Calculated properties

crystal  system  theory  length of the S-H bond being cleaved [Å]  Mayer bond order of the breaking S–H bond  forming Rh–S bond length [Å]  forming-bond Rh-S Mayer BO  forming Rh–H bond length [Å]  forming-bond Rh-H Mayer BO
the transition state of the gas-phase oxidative addition Rh(acac)(CO) + H2S → RhH(acac)(SH)(CO)  singlet path; acac: acetylacetonate  ωB97X-D3(BJ)  1.84  0.32  2.30  0.90  1.55  0.71